We ran BLYP on hexagonal gallium mononitride (remark: the highest of several in any direction) and found that its Γ-point LO phonon wavenumber is 677 cm⁻¹. Experimentally, it has a zone-centre LO phonon of 744 cm⁻¹ (298 K).